Computed values

Compound	System	Functional	Remark	Zr Bader charge (ground state) [e]	Bader charge on core-ionised Zr, counting the hole's positive charge [e]	Initial-state ΔBE(Zr 3d5/2) range across like atoms (max − min) [eV]
bare monoclinic-phase ZrO2 (-111) substrate	surface Zr atom (bonded to 6 O, and to Cl of the adsorbate; 1.3 Å below the adsorbate-free surface's top heavy atom; one of 3 alike) beside reacted SiMe2Cl2 (split into C2H6ClSi (on O and Zr) and Cl (on Zr)), adsorbed at a surface density of 0.75 × 10¹⁴ per cm²	r2SCAN on r2SCAN+rVV10 geometries	other products may be lower	2.63	2.65	0.35